Calculated properties

crystal; symmetry; functional; magnetic moment per atom [μB per atom]
LiMn2AsO6; R3, no. 146; r2SCAN+U; 0.20
Li7Mo4N8; R-3m; r2SCAN; 0.00
GdO(NO3); Aem2; r2SCAN+rVV10; 0.00
AgSnSbTe3; Imm2; r2SCAN+rVV10; 0.00